Simulation summary

Formula  Symmetry  Case  Method  Remark  Result
nitrogen-containing GeO2 on the (001) surface of germanium  -  O atom (bonded to 1 P at 1.64 Å and 1 Ge at 1.75 Å with an angle of 120°; bonded to the added P; 5.2 Å into the amorphous GeO2 from the interface) at a Ge dangling bond (backed by three O) with P in place of the Ge (charge 0; 5.1 Å into the amorphous GeO2 from the interface) in a stack  r2SCAN ΔSCF on HSE06 geometries  atoms' shifts narrowly missed their lab check; one small model of the interface  ΔBE(O 1s) vs. the interior mean of defect-free amorphous GeO2 0.07 eV
amorphous In-Zn oxide (In:Zn = 2:1)  -  H atom (neighbours Zn at 1.62 Å (which has 3 O), Zn at 1.72 Å (3 O); nearest O at 2.60 and 2.77 Å) at an O vacancy holding one H (charge +1; as H on metal; the missing O was bonded to 2 In and 2 Zn; nearest metals Zn at 1.8 Å, Zn at 2.0 Å, In at 2.1 Å, In at 3.0 Å and In at 3.7 Å)  LAK on r2SCAN geometries  such values missed their lab check, which had only other elements; a learned potential made the glass; includes a lasting rearrangement of the glass  ²H quadrupole coupling C_Q (eQV_zz/h) 0.056 MHz; asymmetry parameter η of the electric field gradient tensor 0.58
clean anatase TiO2(101)  -  surface O atom (bonded to 3 Ti, and to Si of the adsorbate; 0.3 Å below the adsorbate-free surface's top heavy atom) beside intact adsorbed SiF4, adsorbate coverage of 0.86 per nm²  PBEsol ΔSCF on r2SCAN+rVV10 geometries  its lab check passed, but had no case like this; at best metastable, as a reacted form is lower  O 1s binding energy (referenced to the vacuum level of the adsorbate-free surface, calibrated to one measured line) 537.12 eV; O 1s chemical shift referenced to the substrate's own O 1s line 1.45 eV
amorphous indium gallium zinc oxide with an atomic ratio of In:Ga:Zn = 4:1:1  -  O atom (bonded to 2 In, 1 Ga and 1 Zn at 1.84 to 2.30 Å), pristine, quenched model 6  HSE06 on r2SCAN geometries  such values missed their lab check; a learned potential made the glass  ¹⁷O quadrupolar coupling constant C_Q -2.95 MHz
monoclinic ZrO2  -  native O interstitial (O(i)), q = -2, point group C1  RPBE at r2SCAN's lattice  -  average O–Zr bond length (2 bonds of the defect O, 72-site supercell, single k-point) 2.122 Å
RuAl  Pm-3m  vacancy-mediated Ta diffusion, starting from Ta_Ru + V_Ru, lowest-energy pair with Ta moved to the Al site  DFT (r2SCAN)  -  Bader atomic charge of tantalum in the transition-state configuration 1.06 e; local magnetic moment on Ta in the transition state 0 Bohr magnetons; V_rel (saddle point) 11.5 Å^3; shortest Ta-Ru interatomic distance at the saddle point 2.41 Å; shortest Ta-Al interatomic distance at the saddle point 2.81 Å
SiH3CH2CHCH2 on Co/Si-terminated CoSi2(110)  -  -  rev-vdW-DF2  this method missed its lab check  binding energy to the surface (negative if bound) -1.37 eV; energy of formation from CH4(g), SiH4(g) and H2(g) 1.67 eV
amorphous In-Ga oxide (In:Ga = 1:1)  -  hydroxyl's O at interstitial H (charge +1)  HSE06 ΔSCF on r2SCAN geometries  a learned potential made the glass; without the cell's charged background, about 0.2 eV higher per unit of positive charge; some sites include a lasting rearrangement of the glass  O 1s XPS binding energy shift from the oxygen average of the defect-free film, mean of the 9 sites coordinated to 1 In and 1 Ga 1.25 eV
monoclinic HfO2  P2_1/c  Nb replacing Hf paired with Sc replacing Hf (Nb(Hf)–Sc(Hf)), charge -1, spin 1/2, about C1 symmetry, nucleus: Sc with 7 O at 2.06 to 2.31 Å, part of the defect, 3.85 Å from the atom with the most spin  hybrid DFT (HSE06)  -  N↑ − N↓ in the atom's Voronoi cell 0.004 electrons; integrated d spin density inside the atomic PAW sphere 0.004 electrons
TiN(111), with a full layer of O in the places of the next N, and H on one O in three  -  band of the bend of OH bonded to three Ti (4 modes per cell) at the reacting site after the step O-H* + MoO2Cl2 → O-MoO2Cl* + HCl, 0.9 nm² cell  r2SCAN+rVV10  such values missed their lab check in r2SCAN+rVV10; an idealized termination; the product may have lower forms  lowest harmonic frequency in the band 755 cm^-1; harmonic wavenumber of the highest mode in the band 803 cm^-1
4H-SiC  -  interstitial Pt (Pt(i)), 4H polytype, charge -1, spin 1/2, about C1 symmetry, nucleus: Si with 4 C at 1.87 to 1.90 Å and 1 Si at 2.54 Å, 2.54 Å from the atom with the most spin  r2SCAN on HSE06 geometries  the isotropic part lacks core polarization  ²⁹Si isotropic hyperfine coupling constant -28.9 MHz; anisotropic part b of the silicon-29 hyperfine interaction (where A∥ = a + 2b) -0.33 MHz
(101) face of α-cristobalite (SiO2) bearing 4.9 single silanols (≡Si–OH) per square nanometre  -  reaction O-GaMe2* + MeNH2 → O-GaMe(NHMe)* + CH4 (co-reactant's ligand exchange; following O-H* + GaMe3 → O-GaMe2* + CH4; the grafted Ga is bonded to one O and one OH of the surface), 1.63 nm² supercell  RPBE//r2SCAN+rVV10  not checked against measurements  reaction energy from separated reactants to separated products -0.41 eV; reaction energy ΔE at the best site sampled, with reactants and products at infinite separation -0.58 eV; E(adsorbed products before desorption) − E(separated reactants) -0.43 eV; gaseous product desorption energy 0.02 eV
TiC/o-ZrO2/TiC stack in short circuit ((001)-oriented Pca2_1 film, Ti-terminated (111) electrodes)  -  monodomain film of 8 cation layers, rocksalt TiC electrodes strained to the film lattice, sharp interfaces, P relative to cubic fluorite  TASK on r2SCAN+rVV10 geometries  the same calculation in r2SCAN+rVV10 missed its lab check; includes any change in the interface's bonding  Φn(P away from electrode) − Φn(P toward electrode) 0.16 eV
gaseous AsH2(NH2)  -  name: aminoarsine  binary-encounter-Bethe (BEB) theory on Hartree-Fock orbitals with an ωB97M-V threshold  not checked against measurements  total electron-impact ionization cross section at 10 eV 0.0120 Å²; total electron-impact ionization cross section at 12 eV 0.630 Å²; total electron-impact ionization cross section at 15 eV 1.61 Å²
(0001) surface of β-Si3N4 terminated by OH (6.0 nm⁻²) and NH (6.0 nm⁻²)  -  etch step (*N)2Si(OH)2 + H2O(g) + H2O(g) → (*N)Si(OH)3 + *NH + H2O(g) (H2O breaking the Si-N back bond, with a second H2O as the proton's relay; once the site has reacted with 1 H2O; the site also has a dative bond to *NH2), 1.50 nm² surface cell  rev-vdW-DF2//r2SCAN+rVV10  r2SCAN+rVV10 missed its lab check on barriers; a higher saddle may lie on the way; includes the relief of any strain from the step before; the saddle covers only part of the step; the surface is metastable, as it has a lower form  activation energy from the adsorbed state 1.30 eV; transition-state energy minus the sum of the isolated reactant energies 0.09 eV; reverse barrier from the adsorbed products 0.31 eV
SnO  P4/nmm  litharge structure, in tension along [001], other stresses relaxed  r2SCAN+rVV10  -  small-strain Young's modulus 28.2 GPa
Cu diffusion along the (11-22)[1-100] symmetric tilt grain boundary in hcp Ru  -  -  DFT (r2SCAN)  this method missed its lab check  relative stability of substitutional Cu (energy above the lowest-energy Cu state there) 0.00 eV; energy of substitutional Cu paired with an Ru-site vacancy, relative to the lowest-energy Cu state there 2.15 eV
vacancy-compensated Sc-doped ZrO2 (monoclinic, P21/c) with 12.5% Sc on cation sites and 3.12% vacancies on O sites  -  +2% biaxial strain relative to the polar phase's (111) plane, lowest-energy orientation for this phase, one Zr28Sc4O62 SQS cell  r2SCAN+rVV10  not checked against measurements  mean static k value at fixed strain 20.6; static permittivity normal to the film at fixed strain, with its long axis at about 55° to the film's normal, its twofold axis at about 55° to the film's normal and the normal within its obtuse angle 21.7; ⟨ε∞⟩ 4.91; minimum principal value of the static relative permittivity tensor at fixed strain 18.2; intermediate principal value of the clamped static dielectric tensor 21.8; ε_max^S (static, largest principal value) 21.9
sapphire (Al2O3)  -  C replacing O paired with Zr replacing Al (C(O)–Zr(Al)), most stable geometry for each charge state  hybrid DFT (HSE06)  not checked against measurements  (0/1−) defect level above the top of the valence band 4.55 eV; pressure dependence of the (0/-1) level above EV, d(ET − EV)/dP 13 meV/GPa; pressure derivative of the (0/-1) level depth below the conduction-band minimum 39 meV/GPa
bare Ge(100), with buckled dimers (p(2×2))  -  surface Ge atom (bonded to 4 Ge, and to Zr of the adsorbate; 1.7 Å below the adsorbate-free surface's top heavy atom) beside the adsorbed product of the step ZrCl4 → ZrCl3* + Cl*, coverage 0.78 per nm²  r2SCAN+rVV10  the product may have lower forms  d_min(Ge–Ge) 2.43 Å; longest Ge-Ge bond distance 2.54 Å; Ge(surface)-Zr(adsorbate) bond distance 3.23 Å
indium zinc oxide (amorphous, 1 In per 1 Zn)  -  O atom (bonded to 3 In and 1 Zn; 3.81 Å from the defect) at an O vacancy (charge +2; the missing O was bonded to 2 In and 2 Zn; nearest metals Zn at 2.1 Å, Zn at 2.2 Å, In at 2.3 Å, In at 2.8 Å and In at 3.3 Å)  DFT (r2SCAN)  not checked against measurements; a learned potential made the glass; without the cell's charged background, about 0.2 eV higher per unit of positive charge; with the core hole its sign may differ  O 1s XPS binding energy shift (initial-state approximation) referenced to the mean of all O sites in the defect-free film 0.06 eV; initial-state ΔBE(O 1s) vs. the same atom without the defect 0.41 eV
hexagonal GaN  -  In replacing Ga paired with Si replacing Ga (In(Ga)–Si(Ga)), charge +1, C1 symmetry, local vibrational mode: the 2nd highest of 7, mainly a stretch of N-Si  DFT (r2SCAN)  -  normalized kinetic energy distribution (KED) weight in the mode for a neighboring N atom 1.77 Å away from the defect's Si 0.59; fraction of the mode's kinetic energy localized on the defect's Si atom 0.23; angle of the mode eigenvector to the crystallographic c axis at the defect's silicon atom 75 °
ordered Hf0.5Zr0.5O2  Pc  Al replacing Zr paired with Ga replacing Hf (Al(Zr)–Ga(Hf)), polar orthorhombic phase, Hf and Zr in alternate (001) planes, charge -1, spin 1/2, about C1 symmetry, nucleus: O with 1 Al at 1.98 Å, 1 Zr at 2.02 Å and 1 Hf at 2.10 Å, 2.52 Å from the atom with the most spin  DD-PBE0 on HSE06 geometries  this charge is never the stable one  isotropic ¹⁷O hyperfine constant A_iso -11.7 MHz; ¹⁷O anisotropic HFCC A_aniso (A∥ = A_iso + 2A_aniso) -10.4 MHz; nuclear quadrupole coupling constant of ¹⁷O -1.48 MHz; N↑ − N↓ in the atom's Voronoi cell 0.059 electrons
low-density amorphous InGaZnO4 (mass density 5.24 g/cm³) containing an F_i defect  -  averaged over sites  hybrid DFT (HSE06)  a learned potential made the glass; not checked against measurements; a lower hop is often missed; one hop doesn't show how mobile it is  lowest barrier to a single site-to-site hop of F, q = -1 0.91 eV